First-principles data

| compound | space group | system | functional | remark | result |
|---|---|---|---|---|---|
| Ru | R-3m, no. 166 | H_i^{0} center, 36-atom cell, μi = μi(pure element) | PET-OMAD-S (machine-learned potential) | - | formation enthalpy 0.16 eV |
| β-Nb2C | P-31m, no. 162 | La_Nb center, 1 out of 18 | rev-vdW-DF2 | doubtful: it includes the strain energy of another functional's geometry | energy of substitution 3.60 eV |
| KIrF6 | R-3m, no. 166 | (11-20)-oriented surface, d_slab = 15.2 Å | r2SCAN+rVV10 | - | magnetic moment 0.25 μ_B/atom |
| ordered Cs1.5K0.5S | P-4m2, no. 115 | Cs_K^{0} center, 24-atom cell, μi = μi(pure element) | DFT-LDA | doubtful: it includes the strain energy of another functional's geometry | formation enthalpy -0.27 eV |
| ordered Zr0.5Ti0.5N | P-3m1, no. 164 | - | r2SCAN-L | - | average DOS within approximately ±0.4 eV of the Fermi level 0.357 states/eV per atom |
| Au | Im-3m, no. 229 | As_Au center, 1 out of 32 | DFT-LDA | doubtful: it includes the strain energy of another functional's geometry | energy of substitution 0.70 eV |
| SnGeTe3 | P-31m, no. 162 | Sn_Ge^{0} center, supercell size: 30 atoms | r2SCAN+rVV10 | - | average displacement of first-nearest-neighbor atoms away from the defect site 0.149 Å; largest displacement magnitude among host-lattice atoms 0.189 Å |
| MgCdHg6S8 | P-42m | Te substituting for S (next to 1 Cd and 3 Hg), 1 in 16 | r²SCAN | - | cell parameter a 5.932 Å; unit-cell parameter c 11.82 Å; average of the 4 shortest interatomic distances from the doping site 2.777 Å; volume change per atom 1.983 % |
| VCrGe2O8 | Imm2, no. 44 | - | HSE | - | max. atomic spin moment ms 2.535 Bohr magnetons; ΔE_mix vs. I41md CrGeO4 and I41md VGeO4 12.54 meV/atom |
| K2Pb2O3 | I213, no. 199 | Sn_Pb center, 1 out of 8 | MACE-MPA-0 (machine-learned potential) | - | energy of substitution -0.71 eV |
| Bi5SbTe9 | P3m1, no. 156 | V_Bi^{0} center (site 1 of 5), supercell size: 45 atoms | SOGGA | - | computed widest DOS gap near the Fermi level EF 0.434 eV; computed ε(lowest unoccupied) − ε(highest occupied) 0.000 eV |
| Zn3Al2Sn3N8 | P-4, no. 81 | Al_i^{0} center, 32-atom cell, μi = μi(pure element) | DFT-LDA | doubtful: it includes the strain energy of another functional's geometry | formation enthalpy 2.60 eV |
| ordered In0.25Ga0.25Al0.5P | P-4m2, no. 115 | Cd_Al center (site 3 of 3), 1 out of 8 | r²SCAN | - | cell parameter a 3.937 Å; unit-cell parameter c 22.66 Å; average of the 4 shortest interatomic distances from the doping site 2.540 Å; volume change per atom 1.282 % |
| Tl3BS3 | P21/m, no. 11 | Br_S center (site 2 of 2), 1 out of 12 | DFT-LDA | doubtful: it includes the strain energy of another functional's geometry | energy of substitution 0.37 eV |
| Cu2ZnSiS2Se2 | C2, no. 5 | Mn_Cu center, 1 out of 8 | GGA-PBEsol | - | cell parameter a 11.95 Å; lattice constant b 5.346 Å; unit-cell parameter c 5.362 Å; average of the 4 shortest interatomic distances from the doping site 2.365 Å; volume change per atom 0.970 % |
| ScNiSi3 | Cmmm, no. 65 | (100)-oriented surface, d_slab = 3.8 Å | r²SCAN | - | mean NN distance 2.378 Å; z_max − z_min of the slab's atomic positions 2.505 Å; shortest interatomic distance 2.251 Å |
| Hf5ZrC3N3 | Amm2, no. 38 | C_N^{0} center (next to 5 Hf and 1 Zr), supercell size: 24 atoms | MS0 | - | average DOS within approximately ±0.4 eV of the Fermi level 0.194 states/eV per atom |
| Zr2MoCu | - | (110) thin film, thickness ≈ 7 Å | DFT-LDA | - | electron work function 4.00 eV |
| HfSTe | Pm | sheet, 1 layer | MVS | doubtful: the cells may differ in a second way, such as a distortion that only some of them made, so their differences needn't come from the stated change | electron affinity (EA) 4.86 eV |
| Ca2ZnNAs | P21/m, no. 11 | (010)-oriented surface, d_slab = 7.6 Å | WC | doubtful: it includes the strain energy of another functional's geometry | E_surf 1.18 J/m² |
| ordered Cs2CaCl2I0.5Br1.5 | Amm2, no. 38 | - | PET-OMAD-S (machine-learned potential) | - | transverse wave speed cT in a polycrystalline solid 1.466 km/s; ΘD (elastic) 146.3 K |
| orthorhombic ZnSnN2 | Pna21, no. 33 | - | GGA-PBEsol | - | mean atomic volume 13.3 A^3/atom |
| Ta3AlB8 | P6/mmm, no. 191 | Cl_B center (site 1 of 2), 12.5% Cl doping | r²SCAN | - | average of the 3 shortest interatomic distances from the doping site 2.527 Å; volume change per atom 21.29 % |
| Zr3Ti2Zn | P4/mmm, no. 123 | (110)-oriented surface, d_slab = 8.6 Å | EV93 | - | average DOS within approximately ±0.2 eV of the Fermi level 1.504 states/eV per atom |